Calculated properties

When (cyclopentadienyl)tris(dimethylamido)hafnium adsorbed on amorphous SiO2 with 4.1 OH/nm² (slab cell with a surface area of 1.45 nm²) is calculated with r2SCAN+rVV10 (remark: one patch of a glass that a learned potential made; the slab has a lower form), the shortest N–H distance between the molecule and the surface (N in the molecule, H in the surface) is 1.60 angstrom, the adsorption-induced elongation of the molecule's longest-stretched Hf-N bond is 5 % and the net QTAIM (Bader) charge of the adsorbed species is 0.15 e.